Calculated properties

With r2SCAN, we obtain for interstitial B at the Σ7 (321)[-111] symmetric tilt grain boundary in CsCl-type NiAl (best interstitial site found, one segregated atom per 0.92 nm² of boundary plane) (remark: not checked against measurements) a segregation energy relative to an interstitial site in bulk NiAl (negative = favourable) of -2.81 eV.